{"formula": "Ni2Pt3", "sg": "P4/m, tetragonal", "case": "double counting: fixed, bands: pbesol, kelvin: 600", "xc": "PBEsol+DMFT at 600 K with a fixed double counting, paramagnetic", "paramagnet's gap by DMFT [eV]": 0.0, "mass enhancement by DMFT": 1.53, "electronic heat capacity coefficient γ by DMFT, per formula unit [mJ/(mol K²)]": 31.4, "paramagnet's largest lasting local moment along one axis by DMFT [μB]": 0.33, "largest instantaneous local moment along one axis by DMFT [μB]": 1.07}
{"formula": "Lu2NiGeF2", "sg": "P3m1, trigonal", "xc": "HSE", "magnetic moment [μB/atom]": 0.00}
{"formula": "Li6LaAs3", "sg": "R-3m, rhombohedral", "case": "(0001) surface", "xc": "r²SCAN", "surface energy [J/m2]": 0.55}
{"formula": "BaGdYSiTe2", "sg": "P3m1", "xc": "r²SCAN", "volume [Å³/atom]": 32.4}
{"formula": "Sr2MnO3", "sg": "Pmn21", "xc": "HSE", "calculated band gap [eV]": 2.34}
{"formula": "Lu4FeCo3C4", "sg": "Pmmm, orthorhombic", "xc": "GGA-PBEsol", "density [g/cm³]": 9.85, "energy above competing phases [meV/atom]": 12, "states at Fermi level [per eV per atom]": 0.77}
{"formula": "SrNb2O5", "sg": "I-4m2, tetragonal", "xc": "r²SCAN", "volume [Å³/atom]": 12.4}
{"formula": "Zr3Se5", "sg": "C2/m, monoclinic", "xc": "r2SCAN+rVV10", "magnetic moment [μB/atom]": 0.00}
{"formula": "ZnMn2TeO6", "sg": "R3, rhombohedral", "xc": "r2SCAN+U+rVV10", "bulk modulus [GPa]": 152}
{"formula": "Sr2TaP2", "sg": "C2/m", "xc": "r²SCAN", "density [g/cm³]": 5.02, "energy above competing phases [meV/atom]": 231, "cohesive energy [eV/atom]": 4.57, "states at Fermi level [per eV per atom]": 0.49}
{"formula": "Bi3TeI3F4", "sg": "P3m1, trigonal", "xc": "r2SCAN+rVV10", "formation energy [eV/atom]": -1.36}
{"formula": "Mg2MnWN4", "sg": "P-1, triclinic", "xc": "r²SCAN", "density [g/cm³]": 7.50, "energy above competing phases [meV/atom]": 154, "cohesive energy [eV/atom]": 5.03, "states at Fermi level [per eV per atom]": 0.17}